First-principles data

| Compound | Symmetry | Case | Method | Calculated band gap [eV] |
|---|---|---|---|---|
| Ti2CF2 MXene | - | two-dimensional structure, number of layers: 3 | DFT (LDA) | 0.00 |
| rhombohedral ordered PbSnS1.5Se0.5 | R-3m | - | SOGGA | 0.00 |
| hexagonal Ti2VS3 | P6_322 | - | hybrid DFT (HSE06) | 0.00 |
| tetragonal LaPdZnGa2 | I-4m2 | (100) surface plane, 4.3 Å thick layer | hybrid DFT (HSE06) | 0.00 |
| triclinic ordered PdSnTe2.5Se1.5 | P1 | - | hybrid DFT (HSE06) | 0.00 |
| tetragonal Au8Sn | I4/mmm | (100) surface plane, 8.8 Å thick layer | hybrid DFT (HSE06) | 0.00 |
| tetragonal Al2TeSe4 | I4/m | - | sX-LDA | 1.93 |
| tetragonal K4OBr2 | I4/mmm | - | hybrid DFT (HSE06) | 2.20 |